Ca substituting for La in fergusonite LaNbO4 in C2/c (1 in 4) was studied in r2SCAN, where its energy of substitution equals 4.4 eV.

Within r2SCAN+D3(BJ)-ATM, Bi substituting for Te in SnTeS4 in Pmn21 (1 in 4) is found to have an energy of substitution of -0.6 eV.

A Lu-on-Sc substitution in ScRhCu4 in F-43m, no. 216 (site fraction 1/4) was studied in PET-OMAD-S (machine-learned potential), where its energy of substitution equals 0.4 eV.

A Pb-on-In substitution (site 2 of 2) in Y3Sc2In2N7 in Imm2, no. 44 (site fraction 1/4) was studied in HSE06 (remark: doubtful: it includes the strain energy of another functional's geometry), where its energy of substitution equals 2.9 eV.

Within r2SCAN+D3(BJ), As substituting for Se in Zr3Se2Te4 in P-3m1 (1 in 8) is found to have an energy of substitution of 1.8 eV.

Within SCAN, a Sc-on-Li substitution (site 1 of 2) in hexagonal LiO in P63/mmc, no. 194 (site fraction 1/16) (remark: doubtful: it includes the strain energy of another functional's geometry) is found to have an energy of substitution of -4.0 eV.

Within r2SCAN, a Zn-on-Fe substitution in Cs4Fe2O5 in C2/c, no. 15 (site fraction 1/8) (remark: not the ground state) is found to have an energy of substitution of 0.9 eV.

A Ni-on-Mn substitution in KMnF3 in Pnma, no. 62 (site fraction 1/8) was studied in r2SCAN (remark: not the ground state), where its energy of substitution equals 1.9 eV.